When tetragonal Ga<sub>2</sub>Cr<sub>5</sub>Ti (space group P-4m2) is calculated with HSE06 (remark: doubtful: it includes the strain energy of another functional's geometry), the enthalpy of formation is 0.6 eV/atom.
We ran AM05 on rhombohedral Ba<sub>2</sub>PBr (space group R-3m) (remark: doubtful: it includes the strain energy of another functional's geometry) and found that its enthalpy of formation is -1.6 eV/atom.